At the WC level, the (11-20) surface of InSbTe2 (R3m) (8.6 Å film) (remark: doubtful: it includes the strain energy of another functional's geometry) shows a surface formation energy of 0.3 J/m².
According to HSE06, InCu3 (P63/mmc) (remark: doubtful: it includes the strain energy of another functional's geometry) has an enthalpy of formation of -0.1 eV/atom.
At the optB88-vdW level, Al2W2Mo3Ta (I4mm) shows a volume per atom of 16 Å^3/atom.
According to LDA, a neutral Nb vacancy (site 1 of 3) in TaNb3C2 (Pmn21) (24-atom cell) has a density of electronic states g(E) within roughly 0.4 eV on either side of the Fermi level of 0.559 states/eV per atom.